Crystal; Symmetry; Case; Theory; Result; experiment
(11-21)-oriented La6PdGa2 surface; P-62m, #189; -; r2SCAN; surface energy 0.87 J/m²; -
MnFe14Ga; Cmmm, #65; -; r2SCAN; volume 12.0 Å³ per atom; -
Nb2O5; Pmmn; -; r2SCAN; magnetic moment 0.00 μB per atom; -
ordered CaSn1.5Ge0.5P2; R-3m, #166; -; r2SCAN; bulk modulus 50 GPa; -
HfOs2Al2; I4/mmm; -; r2SCAN; calculated band gap 0.33 eV; -
Li3Mg2Be2Al3S10; P2_1, #4; -; GW (G₀W₀@r²SCAN); calculated band gap 6.13 eV; -
ZnAlPS; Pna2_1, #33; copper substitutional on zinc (CuZn); the study of a defect (r²SCAN, against HSE06's band edges); defect's formation energy in mid-gap, under the growth that favours it 0.37 eV; -
Ag3As2O6; P6_3/mcm, #193; -; r2SCAN; "shear modulus 34 GPa; Young's modulus 92 GPa"; -
NaTl4In5Se10; I4/m, #87; -; the study of doping limits (r²SCAN+rVV10, against HSE06's band edges); "n-type doping limit below the conduction-band bottom 0.41 eV; p-type doping limit above the valence-band top -0.54 eV"; -
KCu2H3P2O8F2; C2/m; -; r2SCAN; magnetic moment 0.00 μB per atom; -
TiMoSb; I4/mmm; -; r2SCAN; "shear modulus 50 GPa; Young's modulus 129 GPa"; -
Ac2SiO4Te; Pbcm, #57; -; r²SCAN+rVV10; formation energy -3.32 eV per atom; -
CaZr(PO4)2; I-4m2, #119; -; r2SCAN; volume 11.2 Å³ per atom; -
(001)-oriented Mg2Rh2PtBi surface; P4/nmm, #129; -; RPBE; adsorption energy of H by RPBE -0.49 eV; -
ReN2; Pa-3, #205; -; r2SCAN; "largest atomic moment 1.51 μB; magnetisation 0.00 T; lead of parallel spins over the best other order -21.4 meV per magnetic atom"; -
PbCe2ThGe4O16; P1; -; r2SCAN; "shear modulus 44 GPa; Young's modulus 119 GPa"; -
(001)-oriented Ta3Be2Si surface; Fddd, #70; -; r2SCAN; surface energy 2.87 J/m²; -
CaPdO2; P4/mmm; -; HSE06; calculated band gap 0.12 eV; -
(001)-oriented NaNi28Zn22Ga5 surface; C2/m, #12; -; RPBE; "adsorption energy of O by RPBE 0.16 eV; adsorption energy of CO by RPBE -1.47 eV; adsorption energy of O less that of CO by RPBE 1.63 eV"; -
InPO4; I4_1/amd, #141; -; HSE06; formation energy -2.07 eV per atom; -
ordered CsMo3Se1.5S1.5; P-6, #174; -; r²SCAN+rVV10; volume 24.4 Å³ per atom; -
Ca2La2NiO7; C2, #5; -; the study of doping limits (r²SCAN, against HSE06's band edges); "p-type doping limit above the valence-band top 1.34 eV; n-type doping limit below the conduction-band bottom 0.93 eV; lower doping limit 0.93 eV"; -
(011)-oriented IrPd2Sb2Te surface; Pnma, #62; -; r2SCAN; work function 4.72 eV; -
Ca6PbSiO2; Fm-3m; (110) surface; r2SCAN; adsorption energy of whole NH3 in r2SCAN -0.78 eV; -
PbSnTe3; Pnma, #62; -; r²SCAN+rVV10; formation energy -0.27 eV per atom; -
MnNiSi; Pnma; interstitial H; r2SCAN; "binding energy of one added H atom -0.65 eV; volume that one added H atom takes up 2.3 Å³; change of the cell's net moment with one H atom added 0.22 μB; net moment lost on adding one H atom -0.22 μB"; -
Y2Ge2O7; C2/m, #12; -; r2SCAN; formation energy -2.83 eV per atom; -
AlSi12C12NH; P-3m1; -; r²SCAN+rVV10; magnetic moment 0.00 μB per atom; -
PdCu3Ga2; P-3m1, #164; -; r2SCAN; formation energy -0.24 eV per atom; -
BiTi6S13Cl; R-3, #148; -; HSE06+D3; formation energy -1.25 eV per atom; -
SrBiZnVO6; Pnma; -; r2SCAN; formation energy -2.31 eV per atom; -
Fe2O3; C2/m, #12; -; r²SCAN+U; formation energy -1.66 eV per atom; Fe2O3 (trigonal, R-3c): formation enthalpy = -824 kJ/mol, or -1.71 eV/atom